Relaxed structures from a DFT study of interstitial Al at the C core of the 90° Shockley partial in SiC (F-43m)

They can include metastable forms and reference structures, such as a clean host or a free molecule. Learned potentials proposed many of the starting structures, and made any amorphous part.

The defect in the dipole's cell (AlC288Si288, charge +1), relaxed in r2SCAN:
577
Lattice="15.0888 -15.1411 0.0158 16.9147 15.1411 -0.0209 0 0 12.3218" pbc="T T T"
Si 17.46 -12.286 0.011
C 8.446 -7.872 0.014
Si 15.608 -7.256 0.005
C 15.642 -5.368 0.005
C 20.924 -5.385 0.006
Si 22.694 -4.796 0.02
Si 6.603 -4.686 0.009
Si 17.426 -4.74 0.004
C 17.531 -2.852 0.002
C 22.749 -2.907 0.022
C 27.845 -2.918 0.006
C 6.525 -2.799 0.005
Si 2.876 -2.193 0.01
Si 14.029 -2.202 0.003
C 2.615 -0.308 0.031
C 14.289 -0.318 0.003
Si 0.814 0.321 0.003
Si 6.052 0.362 0.016
C 16.285 2.206 0
C 27.273 2.163 -0.003
Si 18.082 2.842 -0.006
Si 23.541 2.779 0.032
Si 12.827 2.896 0
C 18.162 4.731 0.002
C 23.554 4.698 0.022
C 12.871 4.763 0.005
Si 14.633 5.374 0.002
Si 19.951 5.355 0.001
Si 25.36 5.351 -0.002
C 9.341 7.242 -0.002
C 14.64 7.253 0.005
C 19.973 7.252 0.003
Si 11.105 7.848 0.02
Si 16.403 7.885 -0.001
Si 21.757 7.905 0.001
C 11.081 9.716 0.048
C 16.366 9.773 -0.005
C 21.732 9.799 -0.006
Si 12.829 10.351 0.005
Si 18.13 10.409 -0.008
C 18.031 12.298 -0.016
Si 10.914 0.499 0.138
Si 24.515 -2.326 0.166
C 25.058 -0.494 0.6
Si 8.815 0.505 1.166
C 26.591 -0.492 1.313
C 9.411 -2.728 1.448
C 13.051 -12.936 1.544
Si 14.818 -12.295 1.549
C 14.738 -10.408 1.547
C 20.032 -10.368 1.53
Si 11.145 -9.79 1.546
Si 16.508 -9.773 1.547
C 11.134 -7.88 1.545
C 16.49 -7.889 1.545
C 21.775 -7.883 1.538
Si 18.259 -7.256 1.543
Si 12.934 -7.25 1.546
C 12.966 -5.353 1.547
C 18.287 -5.376 1.544
C 7.553 -5.287 1.546
Si 20.058 -4.764 1.544
Si 9.372 -4.653 1.507
Si 14.769 -4.733 1.546
C 20.141 -2.878 1.54
C 14.873 -2.843 1.548
Si 21.912 -2.296 1.544
Si 11.338 -2.151 1.526
Si 16.682 -2.215 1.538
C 22.174 -0.396 1.47
C 16.922 -0.327 1.524
Si 18.727 0.303 1.485
Si 30.18 0.311 1.507
C 3.261 2.228 1.532
C 13.651 2.218 1.541
C 18.971 2.192 1.535
C 8.45 2.32 1.466
Si 15.426 2.846 1.54
Si 20.788 2.804 1.508
Si 26.3 2.751 1.533
Si 4.984 2.903 1.516
Si 10.203 2.945 1.525
C 15.501 4.734 1.542
C 20.863 4.704 1.55
C 26.254 4.681 1.533
C 10.222 4.795 1.539
Si 6.698 5.4 1.508
Si 11.992 5.378 1.545
Si 17.277 5.367 1.539
Si 22.652 5.376 1.541
C 17.295 7.258 1.54
C 22.67 7.276 1.542
Si 13.751 7.868 1.546
Si 19.073 7.895 1.538
C 13.716 9.747 1.547
C 19.043 9.788 1.535
Si 15.466 10.392 1.535
Si 20.822 10.437 1.533
C 15.372 12.279 1.522
Si 17.112 12.929 1.522
C 16.888 14.82 1.517
Si 23.545 -7.298 1.551
Si 7.552 -7.211 1.553
C 23.54 -5.444 1.56
Si 25.29 -4.844 1.624
C 3.825 -2.81 1.554
Si 26.968 -2.332 1.551
Si 5.612 -2.14 1.567
C 5.336 -0.255 1.613
C 11.756 -0.299 1.589
Si 3.483 0.344 1.563
Si 13.498 0.325 1.559
C 24.404 2.129 1.623
C 11.991 7.244 1.557
C 25.26 -2.991 1.712
Si 23.912 0.252 1.827
C 9.093 -0.275 2.893
Si 21.23 0.181 2.919
Si 27.419 0.26 2.949
Si 8.603 -2.1 3.021
C 29.282 -0.338 3.007
Si 7.58 2.947 3.014
Si 23.629 2.953 3.049
C 7.581 4.802 3.042
C 15.715 -12.928 3.088
Si 17.467 -12.287 3.091
C 12.051 -10.422 3.087
C 17.395 -10.405 3.086
Si 13.839 -9.781 3.086
Si 19.151 -9.763 3.081
C 8.455 -7.858 3.094
C 13.822 -7.891 3.085
C 19.131 -7.891 3.083
Si 15.606 -7.261 3.085
Si 20.893 -7.278 3.08
Si 10.25 -7.212 3.082
C 15.639 -5.375 3.084
C 20.9 -5.416 3.086
C 10.262 -5.294 3.07
Si 22.664 -4.853 3.093
Si 12.084 -4.701 3.086
Si 17.42 -4.749 3.083
Si 6.656 -4.627 3.092
C 22.672 -3.011 3.094
C 17.518 -2.865 3.081
C 27.85 -2.908 3.097
C 12.164 -2.805 3.096
C 6.647 -2.665 3.091
Si 19.295 -2.257 3.075
Si 2.869 -2.196 3.088
Si 14.019 -2.196 3.09
C 19.492 -0.367 3.051
C 2.624 -0.307 3.086
C 14.293 -0.314 3.112
Si 0.826 0.322 3.069
Si 10.866 0.347 3.091
Si 16.092 0.315 3.085
C 21.68 2.14 3.124
C 11.018 2.238 3.06
C 16.287 2.206 3.077
C 27.237 2.16 3.059
C 5.823 2.352 3.068
Si 18.073 2.84 3.065
Si 29.043 2.824 3.058
Si 12.793 2.852 3.076
C 12.85 4.734 3.084
C 18.168 4.733 3.078
C 23.569 4.776 3.109
Si 9.344 5.397 3.074
Si 14.622 5.359 3.082
Si 19.956 5.373 3.075
Si 25.389 5.378 3.075
C 14.633 7.242 3.085
C 9.339 7.253 3.083
C 19.982 7.269 3.078
Si 11.108 7.844 3.102
Si 16.399 7.881 3.08
Si 21.773 7.92 3.082
C 11.09 9.701 3.129
C 16.362 9.769 3.076
C 21.765 9.837 3.075
Si 12.83 10.35 3.092
Si 18.126 10.406 3.072
C 18.026 12.295 3.063
Si 14.47 12.912 3.053
Si 6.016 0.502 3.215
Si 24.359 -2.369 3.257
C 23.854 -0.489 3.736
Si 8.108 0.511 4.25
C 22.241 -0.537 4.372
C 26.773 -0.399 4.544
C 8.44 2.321 4.549
C 13.037 -12.94 4.62
Si 14.813 -12.301 4.626
C 14.734 -10.413 4.627
C 20.03 -10.365 4.63
Si 11.16 -9.773 4.629
Si 16.505 -9.777 4.627
C 11.141 -7.871 4.622
C 16.486 -7.893 4.626
C 21.777 -7.881 4.621
Si 18.255 -7.262 4.623
Si 23.546 -7.288 4.638
Si 7.553 -7.211 4.637
Si 12.938 -7.248 4.624
C 12.969 -5.355 4.622
C 18.279 -5.384 4.625
C 23.542 -5.426 4.646
C 7.553 -5.291 4.632
Si 20.048 -4.782 4.626
Si 9.369 -4.655 4.622
Si 14.77 -4.736 4.624
C 20.117 -2.901 4.625
C 3.807 -2.828 4.622
C 14.877 -2.85 4.624
C 9.403 -2.731 4.619
Si 21.881 -2.377 4.624
Si 26.975 -2.296 4.631
Si 16.681 -2.219 4.622
Si 5.577 -2.141 4.628
C 16.924 -0.331 4.622
Si 3.42 0.336 4.646
Si 13.434 0.336 4.647
Si 18.701 0.302 4.599
Si 30.161 0.308 4.568
Al 22.769 1.3 4.567
C 3.254 2.228 4.621
C 13.64 2.219 4.621
C 18.937 2.195 4.615
Si 15.423 2.842 4.617
Si 26.371 2.82 4.624
Si 4.98 2.908 4.62
Si 10.197 2.9 4.598
Si 20.693 2.878 4.625
C 15.5 4.732 4.621
C 20.851 4.738 4.624
C 26.275 4.715 4.619
C 10.218 4.767 4.609
Si 6.699 5.398 4.593
Si 11.986 5.367 4.626
Si 17.277 5.365 4.619
Si 22.649 5.378 4.648
C 11.989 7.236 4.638
C 17.294 7.255 4.619
C 22.671 7.276 4.631
Si 13.75 7.862 4.627
Si 19.071 7.89 4.619
C 13.718 9.739 4.627
C 19.04 9.781 4.613
Si 15.465 10.392 4.615
Si 20.817 10.428 4.613
C 15.37 12.284 4.601
Si 17.113 12.93 4.601
C 16.89 14.823 4.582
Si 25.299 -4.832 4.684
C 25.274 -2.964 4.739
Si 11.296 -2.153 4.651
C 5.163 -0.281 4.681
C 11.575 -0.269 4.694
C 24.521 2.164 4.758
Si 25.082 0.193 4.994
C 7.826 -0.282 5.96
Si 8.322 -2.133 6.093
C 19.562 -0.369 6.119
C 29.371 -0.342 6.127
Si 27.593 0.259 6.093
C 21.701 2.126 6.098
C 5.875 2.257 6.144
Si 7.59 2.933 6.102
C 7.58 4.79 6.128
Si 9.346 5.385 6.148
C 18.031 12.298 6.145
Si 14.477 12.902 6.144
C 15.708 -12.929 6.169
Si 17.46 -12.286 6.171
C 12.054 -10.415 6.169
C 17.394 -10.401 6.168
Si 13.841 -9.777 6.169
Si 19.148 -9.746 6.163
C 8.45 -7.866 6.176
C 13.821 -7.887 6.167
C 19.135 -7.874 6.164
Si 15.606 -7.26 6.167
Si 20.903 -7.262 6.163
Si 10.249 -7.229 6.164
C 15.637 -5.373 6.167
C 20.922 -5.385 6.169
C 10.274 -5.323 6.15
Si 22.693 -4.799 6.186
Si 6.604 -4.686 6.171
Si 12.092 -4.713 6.162
Si 17.419 -4.749 6.166
C 17.517 -2.863 6.165
C 22.744 -2.896 6.191
C 27.848 -2.922 6.17
C 6.526 -2.799 6.166
C 12.193 -2.825 6.161
Si 19.298 -2.26 6.163
Si 2.876 -2.194 6.171
Si 14.027 -2.203 6.164
C 2.615 -0.308 6.192
C 14.288 -0.32 6.165
Si 21.333 0.188 6.214
Si 0.814 0.321 6.164
Si 16.079 0.315 6.154
Si 6.052 0.362 6.177
C 16.281 2.205 6.159
C 27.257 2.156 6.159
C 11.074 2.345 6.153
Si 18.07 2.844 6.16
Si 29.053 2.835 6.151
Si 12.826 2.895 6.161
C 18.161 4.732 6.16
C 23.559 4.734 6.199
C 12.871 4.763 6.166
Si 14.633 5.374 6.163
Si 19.946 5.366 6.169
Si 25.375 5.367 6.171
C 9.34 7.242 6.158
C 14.639 7.253 6.166
C 19.973 7.258 6.163
Si 11.105 7.848 6.18
Si 16.403 7.885 6.16
Si 21.758 7.905 6.169
C 11.081 9.717 6.208
C 16.365 9.773 6.156
C 21.733 9.798 6.156
Si 12.831 10.346 6.168
Si 18.13 10.409 6.153
Si 24.517 -2.336 6.339
Si 10.914 0.499 6.299
Si 23.598 2.874 6.325
C 25.071 -0.494 6.784
Si 8.815 0.505 7.326
C 26.601 -0.496 7.482
C 9.41 -2.73 7.609
C 8.45 2.319 7.626
C 13.05 -12.937 7.704
Si 14.818 -12.295 7.709
C 14.738 -10.409 7.708
C 20.032 -10.369 7.691
Si 11.141 -9.793 7.713
Si 16.507 -9.774 7.708
C 11.132 -7.883 7.707
C 16.489 -7.89 7.706
C 21.775 -7.884 7.699
Si 12.933 -7.252 7.709
Si 18.258 -7.258 7.706
Si 23.545 -7.298 7.712
Si 7.55 -7.215 7.72
C 12.964 -5.355 7.708
C 18.285 -5.378 7.706
C 23.54 -5.445 7.721
C 7.552 -5.29 7.708
Si 20.055 -4.768 7.71
Si 9.371 -4.655 7.669
Si 14.767 -4.735 7.708
C 20.136 -2.882 7.705
C 3.825 -2.81 7.715
C 14.87 -2.844 7.71
Si 21.906 -2.303 7.733
Si 26.97 -2.336 7.719
Si 11.337 -2.151 7.687
Si 16.679 -2.217 7.705
Si 5.612 -2.14 7.729
C 22.159 -0.409 7.689
C 16.916 -0.327 7.693
Si 3.482 0.344 7.724
Si 13.498 0.324 7.721
Si 18.713 0.303 7.688
Si 30.182 0.311 7.675
C 3.261 2.228 7.693
C 13.651 2.217 7.702
C 18.966 2.191 7.683
Si 26.291 2.747 7.721
Si 15.426 2.846 7.703
Si 20.778 2.812 7.71
Si 4.984 2.903 7.677
Si 10.203 2.945 7.686
C 15.501 4.734 7.703
C 20.861 4.707 7.696
C 26.251 4.676 7.699
C 10.222 4.795 7.699
Si 6.698 5.399 7.669
Si 11.992 5.378 7.705
Si 17.277 5.367 7.702
Si 22.654 5.365 7.747
C 11.99 7.244 7.717
C 17.295 7.258 7.701
C 22.669 7.27 7.712
Si 13.75 7.868 7.708
Si 19.073 7.895 7.702
C 13.716 9.747 7.71
C 19.043 9.788 7.696
Si 15.466 10.391 7.697
Si 20.822 10.437 7.696
C 15.372 12.278 7.685
Si 17.112 12.929 7.684
C 16.889 14.82 7.679
Si 25.29 -4.843 7.788
C 5.336 -0.255 7.773
C 11.755 -0.3 7.75
C 24.393 2.123 7.835
C 25.261 -2.993 7.878
Si 23.908 0.239 8.034
C 9.092 -0.275 9.054
Si 27.413 0.266 9.129
C 15.715 -12.928 9.248
C 12.053 -10.42 9.248
C 17.396 -10.405 9.247
Si 13.839 -9.78 9.248
Si 19.151 -9.763 9.242
C 13.823 -7.889 9.247
C 19.131 -7.892 9.244
Si 15.608 -7.259 9.246
Si 20.893 -7.28 9.242
Si 10.241 -7.222 9.244
C 15.642 -5.371 9.246
C 20.9 -5.42 9.248
C 10.258 -5.3 9.231
Si 12.081 -4.703 9.248
Si 17.424 -4.742 9.245
C 17.526 -2.855 9.243
Si 2.868 -2.196 9.249
Si 19.309 -2.234 9.244
Si 8.602 -2.101 9.182
C 2.624 -0.306 9.247
C 19.534 -0.343 9.223
C 29.281 -0.337 9.171
Si 0.826 0.323 9.231
Si 21.316 0.263 9.208
C 11.018 2.238 9.221
C 16.291 2.207 9.238
C 27.248 2.165 9.225
C 5.823 2.352 9.229
Si 18.085 2.839 9.237
Si 29.041 2.825 9.221
Si 7.58 2.946 9.175
Si 12.793 2.852 9.237
C 12.851 4.735 9.244
C 18.167 4.732 9.237
C 7.581 4.801 9.203
Si 25.358 5.343 9.247
Si 9.344 5.397 9.234
Si 14.622 5.359 9.243
Si 19.959 5.362 9.245
C 14.633 7.242 9.246
C 9.339 7.252 9.243
C 19.982 7.264 9.238
Si 16.399 7.88 9.242
Si 21.771 7.919 9.246
C 16.362 9.768 9.237
C 21.763 9.836 9.236
Si 18.126 10.406 9.234
C 18.026 12.295 9.225
Si 14.468 12.914 9.217
Si 17.467 -12.287 9.252
C 8.445 -7.876 9.255
Si 22.664 -4.855 9.258
Si 6.655 -4.629 9.254
C 22.673 -3.026 9.258
C 27.849 -2.905 9.264
C 12.162 -2.807 9.257
C 6.646 -2.665 9.252
Si 14.018 -2.196 9.253
C 14.291 -0.313 9.275
Si 10.865 0.347 9.252
Si 16.091 0.317 9.253
C 21.662 2.154 9.251
C 23.551 4.693 9.289
Si 11.108 7.844 9.263
C 11.09 9.7 9.291
Si 12.829 10.353 9.256
Si 24.352 -2.35 9.43
Si 6.016 0.502 9.376
Si 23.532 2.777 9.361
C 23.84 -0.508 9.888
Si 8.108 0.511 10.411
C 22.304 -0.505 10.572
C 26.734 -0.379 10.708
Si 30.159 0.309 10.731
C 8.44 2.321 10.71
C 16.89 14.823 10.744
C 13.041 -12.939 10.781
Si 14.814 -12.299 10.787
C 14.736 -10.411 10.788
C 20.03 -10.365 10.791
Si 11.156 -9.773 10.789
Si 16.507 -9.775 10.787
C 11.141 -7.87 10.783
C 16.488 -7.891 10.787
C 21.778 -7.882 10.783
Si 18.257 -7.259 10.784
Si 23.546 -7.289 10.799
Si 7.547 -7.219 10.796
Si 12.938 -7.246 10.785
C 12.97 -5.354 10.783
C 18.283 -5.38 10.786
C 23.544 -5.432 10.807
C 7.551 -5.295 10.792
Si 20.053 -4.773 10.785
Si 25.299 -4.829 10.845
Si 9.367 -4.658 10.783
Si 14.772 -4.733 10.785
C 20.129 -2.896 10.784
C 3.807 -2.828 10.783
C 14.881 -2.846 10.786
C 9.402 -2.732 10.78
Si 21.895 -2.336 10.775
Si 26.961 -2.275 10.792
Si 11.294 -2.154 10.812
Si 16.688 -2.212 10.784
Si 5.576 -2.141 10.788
C 5.163 -0.281 10.842
C 16.933 -0.325 10.784
Si 3.42 0.335 10.807
Si 13.432 0.336 10.809
Si 18.726 0.31 10.768
C 3.254 2.228 10.782
C 13.641 2.219 10.782
C 18.953 2.201 10.779
Si 15.427 2.843 10.779
Si 20.769 2.826 10.781
Si 26.345 2.819 10.793
Si 4.98 2.908 10.78
Si 10.197 2.9 10.759
C 15.5 4.732 10.782
C 20.847 4.722 10.786
C 26.282 4.718 10.78
C 10.218 4.767 10.77
Si 6.699 5.397 10.755
Si 11.986 5.368 10.787
Si 17.279 5.363 10.78
Si 22.647 5.358 10.804
C 11.988 7.236 10.799
C 17.294 7.253 10.78
C 22.666 7.269 10.789
Si 13.75 7.863 10.788
Si 19.072 7.885 10.78
C 13.717 9.74 10.789
C 19.04 9.779 10.774
Si 15.465 10.393 10.776
Si 20.816 10.429 10.773
C 15.37 12.284 10.763
Si 17.112 12.931 10.762
C 25.275 -2.971 10.901
C 11.573 -0.269 10.856
C 24.56 2.148 10.895
Si 24.992 0.265 11.105
C 7.826 -0.282 12.122
Si 21.5 0.256 12.193
Si 27.573 0.266 12.238
C 15.709 -12.928 12.331
C 12.058 -10.412 12.329
C 17.395 -10.4 12.329
Si 13.843 -9.775 12.329
Si 19.148 -9.746 12.323
C 13.824 -7.884 12.327
C 19.136 -7.873 12.324
Si 20.904 -7.26 12.323
Si 10.246 -7.231 12.323
C 10.273 -5.324 12.311
Si 12.091 -4.713 12.323
C 12.193 -2.824 12.322
Si 19.322 -2.23 12.313
Si 8.322 -2.134 12.254
C 19.629 -0.342 12.266
C 29.361 -0.34 12.285
Si 16.082 0.317 12.311
C 21.698 2.156 12.298
C 5.875 2.257 12.305
C 11.074 2.345 12.314
Si 29.054 2.836 12.31
Si 7.59 2.933 12.263
C 7.58 4.79 12.289
Si 9.346 5.385 12.309
Si 14.473 12.905 12.303
